The reaction [C2F3O2]* + MoO2Cl2 → Cl* + [C2F3O2]MoO2Cl* at a full inhibitor layer of CF3COOH (bound by CF3COOH + OH* → C2O2F3* + H2O; 3.6 per nm²), less one molecule per cell, on a-Al2O3 with a surface OH coverage of 7.2 per nm² (surface cell area 1.11 nm²) was studied in r2SCAN+rVV10 (remark: one patch of a glass that a learned potential made; the slab has a lower form), where its reacting Mo-O distance at the transition state equals 2.17 Å, its reacting Cl-Al distance at the transition state equals 2.43 Å, its reacting Mo-Cl distance at the transition state equals 2.63 Å and its reacting O-Al distance at the transition state equals 2.64 Å. Within r2SCAN+rVV10, the reaction [C4H7O2]* + MoCl5 → Cl* + [C4H7O2]MoCl4 at a full inhibitor layer of butanoic acid (bound by nPrCOOH + OH* → C4H7O2* + H2O; 3.4 per nm²) on a-SiO2 with a surface OH coverage of 4.1 per nm² (surface cell area 1.45 nm²) (remark: an unconfirmed saddle; one patch of a glass that a learned potential made; the slab has a lower form) is found to have a reacting Mo-O distance at the transition state of 2.35 Å, a reacting Cl-Si distance at the transition state of 2.35 Å, a reacting Mo-Cl distance at the transition state of 2.55 Å and a reacting O-Si distance at the transition state of 1.98 Å.